Formula; Symmetry; System; Method; Surface energy γ [J/m2]
Sr3As2; Immm; (010) surface, 11.9 Å film; HSE06; 0.42